Computed values

- (0 0 1) FeCoNi₃ surface (Cmcm), 6.9 Å slab: hybrid DFT (HSE06) (remark: doubtful: the cells may be in different spin or electronic states, so their differences needn't come from the stated change) density of states within about 0.2 eV of the Fermi level 0.207 states/eV per atom, spin polarisation near the Fermi level -8.07 %, largest spin moment on one atom 3.391 μB
- (1 0 0) IrCo surface (Pnma), 9.1 Å slab: HISS density of states within about 0.2 eV of the Fermi level 0.226 states/eV per atom, spin polarisation near the Fermi level -9.17 %, largest spin moment on one atom 2.480 μB
- YPd₆Zn₅, thin film exposing the (010) face, t_film ≈ 12 Å, surface ∥ parent {110}_tet: MS1 density of states within about 0.2 eV of the Fermi level 0.391 states/eV per atom
- Ta₂WS₅Se (Cm), free-standing 2D crystal, N = 2 layers: r²SCAN+D3(BJ) density of states within about 0.2 eV of the Fermi level 0.540 states/eV per atom
- Co₅Al (P6̄2m): TM density of states within about 0.2 eV of the Fermi level 1.117 states/eV per atom, spin polarisation near the Fermi level -62.04 %, largest spin moment on one atom 1.522 μB
- (1 0 0) CoPd₅ surface (Cmmm), 3.8 Å slab: DFT (PBEsol) density of states within about 0.2 eV of the Fermi level 1.384 states/eV per atom, spin polarisation near the Fermi level -52.98 %, largest spin moment on one atom 2.266 μB
- (1 0 1) CuGa₂Te₄ surface (I4̄2m), 10.3 Å slab: r²SCAN+D4+SOC density of states within about 0.2 eV of the Fermi level 0.584 states/eV per atom
- (1 0 0) ZrIrP surface (Pnma), 16.2 Å slab: vdW-DF-cx density of states within about 0.2 eV of the Fermi level 0.327 states/eV per atom
- SrRuSi2 (P21/m): DFT (PBEsol) density of states within about 0.2 eV of the Fermi level 0.420 states/eV per atom, shear modulus (Hill average) 57.30 GPa, Young's modulus (Hill average) 146.0 GPa, Poisson's ratio (Hill average) 0.274, longitudinal speed of sound in a polycrystal 5.847 km/s, transverse speed of sound in a polycrystal 3.261 km/s
- Ag₂Cu₃, thin film exposing the (101) face, ~8 Å thick, outermost Ag replaced by Ti: DFT (r2SCAN) density of states within about 0.2 eV of the Fermi level 0.565 states/eV per atom, spin polarisation near the Fermi level 28.95 %, largest spin moment on one atom 1.157 μB
- (1 0 0) Ni₃Sb surface (I4/mmm), 7.3 Å slab: HISS density of states within about 0.2 eV of the Fermi level 0.589 states/eV per atom
- Pd4Cu5 (Immm): HISS density of states within about 0.2 eV of the Fermi level 0.211 states/eV per atom
- (0 1 0) Sc₄CP₂ surface (Pbam), 10.3 Å slab: r²SCAN+D3(BJ) density of states within about 0.2 eV of the Fermi level 0.834 states/eV per atom
- (1 0 0) Ti₃CN₂ surface (P4/nmm), 4.5 Å slab: DFT (r2SCAN) density of states within about 0.2 eV of the Fermi level 0.389 states/eV per atom
- Cr₃Rh₄ (C2/m): MS-PBEl density of states within about 0.2 eV of the Fermi level 1.074 states/eV per atom
- ScPtNiGa (P6̄m2): DFT (PBEsol) density of states within about 0.2 eV of the Fermi level 0.649 states/eV per atom, shear modulus (Hill average) 46.55 GPa, Young's modulus (Hill average) 126.5 GPa, elastic constant C11 213.5 GPa, elastic constant C12 137.6 GPa, elastic constant C13 102.9 GPa
- (1 1 0) CdSn₄Te₅ surface (I4), 13.9 Å slab: DFT-LDA density of states within about 0.2 eV of the Fermi level 0.130 states/eV per atom
- (101̄0) GdPdSb surface (P6₃mc), 3.9 Å slab: PBEsol+U+SOC density of states within about 0.2 eV of the Fermi level 0.439 states/eV per atom, largest spin moment on one atom 6.943 μB, largest orbital moment on one atom, in size 0.009 μB
- (0 1 0) LaCo₂Ga₅ surface (Immm), 6.8 Å slab: HSE03 density of states within about 0.2 eV of the Fermi level 0.345 states/eV per atom
- ScZr₂N₃, thin film exposing the (101̄0) face, ~11 Å thick ({211} of the parent cubic lattice), outermost N replaced by O: DFT (PBEsol) density of states within about 0.2 eV of the Fermi level 0.365 states/eV per atom
- (0 1 0) CuP₄ surface (P2₁/c), 9.7 Å slab: hybrid DFT (HSE06) (remark: doubtful) density of states within about 0.2 eV of the Fermi level 0.266 states/eV per atom
- TiNbPdZn (P4mm): vdW-DF-cx density of states within about 0.2 eV of the Fermi level 0.885 states/eV per atom, mean Fermi velocity 2.430 10⁵ m/s
- Y₅NiSe₄ (I4/m): DFT (r2SCAN) density of states within about 0.2 eV of the Fermi level 0.663 states/eV per atom
- CuFeSb, thin film exposing the (100) face, ~8 Å thick, outermost Cu replaced by Au: DFT (r2SCAN) density of states within about 0.2 eV of the Fermi level 0.471 states/eV per atom, spin polarisation near the Fermi level -13.89 %, largest spin moment on one atom 2.851 μB